DFT results

Within r²SCAN, SrTaCu$_2$As$_3$ (Pnma) is found to have a mean atomic volume of 22.4 Å3/atom.
Within r²SCAN, ZrSnSiO6 (C2/m) is found to have a net magnetic moment μ of 0.00 μB per atom.
Within r2SCAN+U, rhombohedral copper(I) ferrite is found to have a D$_{calc}$ of 5.50 g/cm3 and an energy relative to the most stable decomposition products of 12 meV/atom. When it is measured, the density is 5.41 g/cm³ (delafossite, natural mineral).
Within r²SCAN, Hf$_5$Fe$_2$Cu (P4/mmm) is found to have an enthalpy of formation of -0.08 eV per atom.
Within GGA-PBEsol, VSi$_4$C$_5$ (I-4) is found to have a net magnetic moment μ of 0.10 μB per atom.
Within diffusion Monte Carlo on cohesion (with LDA's fixed nodes), Mg$_4$(CN$_2$)N$_2$ (Pnma) is found to have a cohesive energy E$_{coh}$ from diffusion quantum Monte Carlo of 4.43 eV per atom.
Within r²SCAN, Mg2HfV (P4/nmm) is found to have a largest atom-resolved magnetic moment of 1.81 Bohr magnetons.
The (110) surface of ScTi4Mn2 (I4/mmm) was studied in r²SCAN, where its specific surface energy equals 1.70 J/m2.
caesium metaborate (I4/mcm) was studied in r²SCAN, where its K$_0$ equals 21 GPa.
Within r2SCAN+rVV10, AuSiAs (R3m) is found to have a net magnetic moment μ of 0.00 μB per atom.
ZrB8 (Cm) was studied in PET-MAD, harmonic, on a structure that the potential relaxed and DFT didn't, where its frequency of the softest zone-centre optic mode with a machine-learning interatomic potential (negative when imaginary) equals 65 cm^-1, its ω$_{max}$(Γ) (MLIP, no LO-TO splitting) equals 1153 cm^-1, its lowest vibrational wavenumber among modes that double the unit cell (machine-learned force field, negative when imaginary) equals 38 cm^-1, its most negative phonon frequency (MLIP, 0 if no imaginary modes) equals 0 cm^-1, its maximum phonon frequency (machine-learning potential) equals 1153 cm^-1 and its average phonon frequency from a machine-learning interatomic potential equals 605 cm^-1.
Mg2TiO3 (P-3m1) was studied in r2SCAN+U, where its enthalpy of formation equals -2.85 eV per atom.